First-principles data

Crystal & Space group & System & Method & Remark & Result \\
\hline
intermetallic Ti2WPt & Fm-3m, cubic & constrained to the Ti2WCu lattice & DFT (r2SCAN) & - & electron-phonon coupling constant λ 0.107; electrons' mean free path at 300 K 22.97 nm \\
PtAl & C2/m & - & DFT-PBEsol & - & electron-phonon coupling constant λ 0.242; electrons' mean free path at 300 K 20.52 nm \\
intermetallic MgLu2Ag & Fm-3m, cubic & - & DFT (r2SCAN) & doubtful: two programs disagree under PBEsol & electron-phonon coupling constant λ 0.420 \\
intermetallic Sc2ZrMg & Pmm2, orthorhombic & - & DFT (r2SCAN) & - & electron-phonon coupling constant λ 0.765; electrons' mean free path at 300 K 1.519 nm \\
Au7Sn & Fm-3m & on the lattice of Pt7Sn & DFT (r2SCAN) & - & electron-phonon coupling constant λ 0.302; electrons' mean free path at 300 K 13.52 nm \\
intermetallic NiCuAl & Imm2, orthorhombic & constrained to the PtCuAl lattice & DFT-PBEsol & - & electron-phonon coupling constant λ 0.362; electrons' mean free path at 300 K 8.368 nm \\
intermetallic NbW & Fd-3m, cubic & - & DFT (r2SCAN) & - & electron-phonon coupling constant λ 0.372; electrons' mean free path at 300 K 12.35 nm \\
intermetallic WNi2 & Cmcm, orthorhombic & - & DFT (r2SCAN) & - & electron-phonon coupling constant λ 0.194; electrons' mean free path at 300 K 10.54 nm \\
MnP-type NiSi & Pnma & +1.5% uniaxial strain along [010] & DFT (r2SCAN) & - & electron-phonon coupling constant λ 0.206; electrons' mean free path at 300 K 15.87 nm \\
intermetallic Ta2Al3 & C2/m, monoclinic & - & DFT-PBEsol & - & electron-phonon coupling constant λ 0.413; electrons' mean free path at 300 K 6.740 nm \\
intermetallic VRh2Pt & Ama2, orthorhombic & - & DFT (r2SCAN) & - & electron-phonon coupling constant λ 0.431; electrons' mean free path at 300 K 4.745 nm \\
intermetallic TiMo7 & Im-3m, cubic & - & DFT-PBEsol & - & electron-phonon coupling constant λ 0.259; electrons' mean free path at 300 K 17.02 nm \\